Computed values

- gaseous P4⁻, doublet, anion of: tetraphosphorus: ωB97X-D3(BJ) shortest P-P bond length 2.140 Å, longest P-P bond length 2.729 Å